* CHNH2 adsorbed on Co/Si-terminated CoSi(100): RPBE//rev-vdW-DF2 (remark: the same calculation in rev-vdW-DF2 missed its lab check) E<sub>form</sub> (ref. CH<sub>4</sub>(g), NH<sub>3</sub>(g), H<sub>2</sub>(g)) 1.50 eV
* Al(N(CH<sub>3</sub>)<sub>2</sub>)Cl(ads) on Al<sub>3</sub>Sc(111) (Al/Sc-terminated): rev-vdW-DF2 (remark: this method missed its lab check) energy of formation from Al(s), CH<sub>4</sub>(g), NH<sub>3</sub>(g), HCl(g) and H<sub>2</sub>(g) -0.88 eV
* HfHCl adsorbed on Hf/N-terminated HfN(100): r2SCAN+rVV10//rev-vdW-DF2 (remark: the same calculation in rev-vdW-DF2 missed its lab check) formation energy using bulk hafnium and the gas-phase HCl molecule as references -2.50 eV
* interstitial H in amorphous In-Ga-O with an In/Ga atomic ratio of 1/1, mean over 7 sites with 2 In around the site, Fermi level at the conduction band minimum, against ½H2: hybrid DFT (HSE06) (remark: a learned potential made the glass; not checked against measurements) formation energy E<sub>f</sub> of the -1 charge state (-1 state restricted to the hydride) 1.03 eV